{"formula": "ZnO(0001) (wurtzite, hydroxylated, 5.6 bridging OH/nm²)", "case": "surface O atom (bonded to Zn, and to Zn of the adsorbate; accepting an H bond from O; 0.7 Å above the adsorbate-free surface's top heavy atom) beside the adsorbed product of the step O-ZnEt* + H2O2 → O-Zn(OEt)* + H2O (earlier: ZnEt2 binds at O-H and loses Et as C2H6), 0.92 nm⁻² coverage", "xc": "r2SCAN+rVV10", "remark": "the slab has an unscreened polarization field; the product may have lower forms", "d_O-Zn [Å]": 1.90, "bond length between surface O and adsorbate Zn [Å]": 1.81, "H···A contact length of the accepted hydrogen bond (D = O) [Å]": 1.87}